Calculated properties

| formula | space group | case | functional | remark | result | experiment |
|---|---|---|---|---|---|---|
| lead zirconium tin selenide (Pb<sub>2</sub>ZrSnSe<sub>6</sub>) | #8 | - | PBEsol | - | hole mass (harmonic mean over directions) 0.789 m_e | - |
| Al3GaS6 | R3 | +1.5% uniaxial strain along [0001] | HSE06@PBE | - | calculated smallest direct gap 2.873 eV | - |
| GeSiO4 | Cc | - | MACE-MPA-0 (machine-learned potential) | - | formation energy -2.38 eV per atom | - |
| InFeNAs | P3m1 | - | PBEsol | without LO-TO splitting | highest zone-center phonon 642 cm⁻¹ | - |
| Ag4SrSe2I2 | P4/mmm | - | PBEsol | - | formation energy -0.55 eV per atom | - |
| niobium tungsten oxide (NbWO<sub>4</sub>) | #119 | - | PBE | - | density of states within about 0.2 eV of the Fermi level 0.230 states/eV per atom | - |
| NbW2MoS8 | P3m1 | +1.6% biaxial strain in the (0001) plane | PBEsol | - | calculated band gap 0.00 eV | - |
| ordered Ge<sub>0.375</sub>Si<sub>0.625</sub> | #8 | +3% axial strain in the [100] direction | GFN1-xTB (tight binding) | - | energy relative to the unstrained cell 7.384 meV/atom; uniaxial stress, positive in tension 3.435 GPa | - |
| trigonal Te | P3221 | - | PBE+D3(BJ) | - | bulk modulus 36 GPa | bulk modulus = 23 GPa (measurement temperature between 1 and 300 K) |
| Ru-Ir compound RuIr | #123 | (001) in-plane biaxial strain of +2.25% | PBEsol | - | strain normal to the (001) plane -1.748 % | - |
| nickel platinum fluoride (NiPtF<sub>6</sub>) | #148 | (0001) in-plane biaxial strain of -1.5% | LDA+U | - | magnetic moment 0.25 μB per atom | unstrained NiPtF6 (LiSbF6 type, R-3): saturation moment per atom = 0.136 μB (4.2 K, magnetization vs 1/H) |
| Hg3Pb2SiCl18 | - | sheet | r2SCAN | - | mean distance to the nearest neighbour 2.475 Å; height between the outermost atoms 3.039 Å; lattice constant a 11.41 Å; mean distance from the Hg site to its 6 nearest neighbours 2.687 Å | - |